monoclinic ZrO2 (space group P21/c), C on O's site, charge +2, spin 1, on the O site with 3 Zr at a mean 2.09 Å, about C1 symmetry, nucleus: Zr with 6 O at 2.09 to 2.26 Å and 1 C at 2.37 Å, 2.37 Å from the atom with the most spin by r2SCAN on HSE06 geometries (remark: this charge is never the stable one; the ground state is unsure; the isotropic part lacks core polarization; in a test radical the isotropic part was over 25% off the all-electron value) => ⁹¹Zr dipolar hyperfine term T (A∥ = a_iso + 2T) -6.18 MHz
bare Ru(0001), reaction [C4H9S]* + RuCpEt(CO)2 → Et* + [C4H9S]Ru(C5H5)(CO)2 (RuCpEt(CO)2 = dicarbonyl(cyclopentadienyl)(ethyl)ruthenium) at a full inhibitor layer of butanethiol (bound by BuSH → C4H9S* + ½ H2; 5.7 per nm²), 1.57 nm² cell by r2SCAN+rVV10 (remark: not checked against measurements; from a constrained structure, not a true saddle) => apparent barrier (transition state vs. separated reactants) 5.29 eV, activation energy from the adsorbed state 5.70 eV
V_O defect in the interface region of Al2O3 on GaN(0001), interface 2 between GaN (N face, (000-1)) and amorphous Al2O3, 1.7 Å into the Al2O3, 3 Al nearest neighbours, E_F at VBM (GaN), with respect to O2 molecules by r²SCAN (remark: one site in one model; a lower structure may be missing; not checked against measurements) => formation energy, charge state +2 2.93 eV
neutral complex [VOF(OH)2] in water, singlet, tetrahedral structure by B3LYP-D4/C-PCM with no outer waters => O–H bond length for the most positively charged H 0.975 Å, zero-point energy (ZPE) 84.1 kJ mol⁻¹, CN of V 4
TiN(001)/m-HfO2(010)/TiN(001) stack with 3.7 extra O atoms per nm², O atom (bonded to 1 Ti at 1.95 Å and 2 Hf at 2.12 to 2.21 Å; 3.1 Å from the defect's centre; 2.1 Å into the monoclinic HfO2(010) from the electrode's outer plane) at C on N's site (in the electrode's outer plane) in a stack by LAK ΔSCF on r2SCAN geometries (remark: atoms' shifts narrowly missed their lab check; one small model of the interface; the shift's zero is unsure by a few tenths of an eV) => BE(O 1s) − mean BE(O 1s in defect-free monoclinic HfO2(010), 3–5.5 Å from the metal) -0.56 eV
OH-terminated m-HfO2(-111) (terminal OH: 2.3 nm⁻², bridging OH: 2.3 nm⁻²), N atom (in C6H17HfN2O; bonded to 2 C and Hf, and to Hf of the surface) of the adsorbed product of the step O-Hf(NEtMe)3* + H2O → O-Hf(NEtMe)2(OH)* + HNEtMe (earlier: Hf(NEtMe)4 binds at O-H and loses NEtMe as HNEtMe), θ = 0.76 nm⁻² by PBEsol ΔSCF on r2SCAN+rVV10 geometries (remark: its lab check passed, but had no case like this; the product may have lower forms) => N 1s binding energy (referenced to the vacuum level of the adsorbate-free surface, calibrated to one measured line) 403.17 eV
Ir(111) with adsorbed CH2NC(CH3)NC by rev-vdW-DF2 => q_Bader(ads) -0.51 e, work function change upon adsorption at one adsorbate per 1.03 nm² -0.90 eV, highest adsorbate normal-mode frequency (harmonic approximation) 3067 cm⁻¹
amorphous In-Ga-Zn-O (In:Ga:Zn = 2:3:1), Ga atom (bonded to 4 O at 1.83 to 1.86 Å) (the higher in coupling of 2 such), sample 1, generated by quenching, no defect introduced by HSE06 on r2SCAN geometries (remark: such values missed their lab check; a learned potential made the glass) => C_Q(⁷¹Ga) 10.9 MHz